Computed values

* trigonal SrBi2O6 [#162], substitutional Al on the Bi site, sublattice concentration 1/6: vdW-DF-cx total spin magnetic moment of the cell 2 Bohr magnetons, highest spin moment of any atom 0.312 Bohr magnetons